Simulation summary

crystal, space group, method, maximum polar-mode LO frequency ωLO [cm-1]
Co(C2H8N2)(C2O4), "P-1, No. 2", r2SCAN+rVV10 and HSE06, 3473
ordered Mg0.5Cd0.5O, "R3m, No. 160", r²SCAN, 651
BiCdSe2I, "C2/m, No. 12", r2SCAN and r2SCAN+rVV10, 198
Mg7SiN6, "Ibam, No. 72", r²SCAN, 921
CuMnO3, "P-1, No. 2", PBEsol+U, 681
AgMgPO4, "I-4, No. 82", r²SCAN, 1110
Hg3AsSe4Br, P63mc, r2SCAN and r2SCAN+rVV10, 272
gallium orthotantalate, "Cmmm, No. 65", r²SCAN, 802